Calculated properties

- amorphous InGaZnO_x (In/Ga/Zn molar ratio 5/1/3), O atom (bonded to 2 In and 2 Zn; 3.26 Å from the defect) at interstitial H (charge -1; as a hydroxyl; nearest metals Zn at 2.4 Å, In at 2.5 Å, In at 2.6 Å, In at 2.9 Å and In at 3.1 Å): r2SCAN (remark: such values missed their lab check; a learned potential made the glass; it may ionize in a larger cell; metals trap two of the electrons, and in HSE06 such forms are almost never as stable as charge +1; includes a lasting rearrangement of the glass) quadrupole coupling C_Q of ¹⁷O 3.21 MHz, field-gradient asymmetry η 0.88
- amorphous InGaZnO_x (In/Ga/Zn molar ratio 3/1/1), O atom (bonded to 1 In, 1 Ga and 2 Zn; 2.85 Å from the defect) at an O vacancy (charge 0; the missing O was bonded to 3 In and 1 Ga; nearest metals Ga at 1.6 Å, In at 1.8 Å, In at 2.4 Å, In at 2.7 Å and In at 3.4 Å): LAK on r2SCAN geometries (remark: such values missed their lab check; a learned potential made the glass) quadrupole coupling C_Q of ¹⁷O -2.29 MHz
- low-density a-InGaZnO4 model with ρ = 5.53 g·cm⁻³, O atom (bonded to 2 Ga and 1 Zn; 3.79 Å from the defect) at interstitial H (charge -1; as a hydroxyl; nearest metals Zn at 2.5 Å, Zn at 2.5 Å, In at 2.6 Å, Ga at 2.7 Å and Ga at 2.9 Å): r2SCAN (remark: such values missed their lab check; a learned potential made the glass; metals trap two of the electrons, and in HSE06 such forms are almost never as stable as charge +1) quadrupole coupling C_Q of ¹⁷O 6.25 MHz, field-gradient asymmetry η 0.29
- amorphous In-Ga-Zn oxide (In:Ga:Zn = 2:3:1), O atom (bonded to 2 In, 1 Ga and 1 Zn; 3.70 Å from the defect) at an O vacancy (charge 0; the missing O was bonded to 1 In, 1 Ga and 1 Zn; nearest metals Ga at 1.4 Å, Zn at 2.0 Å, In at 2.0 Å, In at 3.3 Å and Zn at 3.4 Å): LAK on r2SCAN geometries (remark: such values missed their lab check; a learned potential made the glass) quadrupole coupling C_Q of ¹⁷O -3.27 MHz
- amorphous In-Ga oxide (In:Ga = 3:1), O atom (bonded to 4 In at 2.17 to 2.35 Å), defect-free, quenched sample 3: LAK on r2SCAN geometries (remark: such values missed their lab check; a learned potential made the glass) quadrupole coupling C_Q of ¹⁷O 2.19 MHz
- a-In2O3, O atom (bonded to 4 In at 2.09 to 2.33 Å), undefected host, quenched structure no. 1: r2SCAN (remark: such values missed their lab check; a learned potential made the glass) quadrupole coupling C_Q of ¹⁷O 1.21 MHz, field-gradient asymmetry η 0.62
- amorphous InGaZnO_x (In/Ga/Zn molar ratio 2/1/2), O atom (bonded to 2 In, 1 Ga and 1 Zn; 2.60 Å from the defect) at an O vacancy (charge 0; the missing O was bonded to 1 In, 1 Ga and 2 Zn; nearest metals Zn at 1.6 Å, Ga at 1.8 Å, Zn at 1.8 Å, In at 2.9 Å and Zn at 3.4 Å): HSE06 on r2SCAN geometries (remark: such values missed their lab check; a learned potential made the glass) quadrupole coupling C_Q of ¹⁷O 1.75 MHz
- amorphous InGaZnO_x (In/Ga/Zn molar ratio 3/1/2), O atom (bonded to 1 In and 2 Ga; 2.67 Å from the defect) at an O vacancy (charge +2; the missing O was bonded to 2 In and 1 Ga; nearest metals In at 2.3 Å, In at 2.4 Å, Ga at 2.6 Å, Zn at 3.4 Å and Ga at 3.5 Å): LAK on r2SCAN geometries (remark: such values missed their lab check; a learned potential made the glass) quadrupole coupling C_Q of ¹⁷O 3.02 MHz
- amorphous In-Ga-Zn oxide (In:Ga:Zn = 1:1:2), O atom (bonded to 1 In, 1 Ga and 2 Zn; 3.07 Å from the defect) at an O vacancy (charge 0; the missing O was bonded to 1 In and 2 Ga; nearest metals Ga at 1.5 Å, Ga at 1.6 Å, In at 2.3 Å, Zn at 3.1 Å and Ga at 3.4 Å): r2SCAN (remark: such values missed their lab check; a learned potential made the glass) quadrupole coupling C_Q of ¹⁷O -2.06 MHz, field-gradient asymmetry η 0.89
- amorphous In-Ga oxide (In:Ga = 1:1), O atom (neighbours Ga at 1.81 Å (which has 4 O), In at 2.11 Å (5 O), In at 2.16 Å (5 O); 2.61 Å from the defect) at an O vacancy holding one H (charge +1; as H on metal; the missing O was bonded to 1 In and 3 Ga; nearest metals Ga at 1.8 Å, In at 2.0 Å, Ga at 2.5 Å, Ga at 2.7 Å and Ga at 3.0 Å): r2SCAN (remark: such values missed their lab check; a learned potential made the glass) quadrupole coupling C_Q of ¹⁷O 5.84 MHz, field-gradient asymmetry η 0.67
- amorphous gallium zinc oxide with an atomic Ga:Zn ratio of 1:1, O atom (bonded to 1 Ga and 3 Zn; 3.87 Å from the defect) at interstitial H (charge -1; as H on metal; nearest metals Zn at 1.7 Å, Zn at 1.8 Å, Ga at 2.5 Å, Zn at 3.1 Å and Ga at 3.3 Å): r2SCAN (remark: such values missed their lab check; a learned potential made the glass; usually not the lowest form at this charge) quadrupole coupling C_Q of ¹⁷O -3.26 MHz, field-gradient asymmetry η 0.80
- amorphous InGaZnO_x (In/Ga/Zn molar ratio 10/1/1), O atom (bonded to 3 In and 1 Zn at 2.11 to 2.26 Å), undefected host, quenched structure no. 3: LAK on r2SCAN geometries (remark: such values missed their lab check; a learned potential made the glass; the sign means little, as η is near 1) quadrupole coupling C_Q of ¹⁷O -2.52 MHz
- amorphous InGaZnO_x (In/Ga/Zn molar ratio 1/1/4), O atom (bonded to 1 Ga and 2 Zn; to 1 In, 1 Ga and 2 Zn without the defect; 2.81 Å from the defect) at interstitial H (charge -1; as a hydroxyl; nearest metals In at 2.4 Å, Zn at 2.5 Å, In at 2.6 Å, Zn at 2.6 Å and Ga at 3.5 Å): r2SCAN (remark: such values missed their lab check; a learned potential made the glass; it may ionize in a larger cell; metals trap two of the electrons, and in HSE06 such forms are almost never as stable as charge +1) quadrupole coupling C_Q of ¹⁷O 4.75 MHz, field-gradient asymmetry η 0.69
- amorphous In-Ga oxide (In:Ga = 1:2), O atom (bonded to 1 In and 2 Ga at 1.81 to 2.07 Å), defect-free, quenched sample 2: r2SCAN (remark: such values missed their lab check; a learned potential made the glass; the sign means little, as η is near 1) quadrupole coupling C_Q of ¹⁷O 5.07 MHz, field-gradient asymmetry η 0.95
- amorphous InGaZnO_x (In/Ga/Zn molar ratio 2/1/1), O atom (bonded to 4 In; 2.78 Å from the defect) at interstitial H (charge +1; as a hydroxyl; nearest metals Zn at 2.5 Å, In at 2.7 Å, In at 2.8 Å, In at 3.2 Å and In at 3.2 Å): LAK on r2SCAN geometries (remark: such values missed their lab check; a learned potential made the glass) quadrupole coupling C_Q of ¹⁷O -2.10 MHz
- amorphous InGaZnO_x (In/Ga/Zn molar ratio 4/2/3), O atom (bonded to 2 In, 1 Ga and 1 Zn; 2.72 Å from the defect) at an O vacancy holding one H (charge +1; as H on metal; the missing O was bonded to 3 In and 1 Zn; nearest metals In at 2.1 Å, In at 2.3 Å, Zn at 2.3 Å, In at 2.4 Å and Zn at 3.2 Å): HSE06 on r2SCAN geometries (remark: such values missed their lab check; a learned potential made the glass) quadrupole coupling C_Q of ¹⁷O 2.14 MHz